Calculated properties

a-InGaZnO4, H atom (neighbours In at 1.85 Å (which has 4 O), In at 1.97 Å (4 O); nearest O at 2.65 and 2.74 Å) at an O vacancy holding two H (charge +2; as one H on metal and a hydroxyl; the missing O was bonded to 2 In and 1 Zn; nearest metals In at 2.0 Å, In at 2.3 Å, Zn at 2.7 Å, Ga at 3.4 Å and Ga at 3.6 Å); LAK on r²SCAN geometries (remark: such values missed their lab check, which had only other elements; a learned potential made the glass; the structure isn't a minimum in HSE06); NQCC C_Q for ²H 0.048 MHz; asymmetry parameter η of the electric field gradient tensor 0.61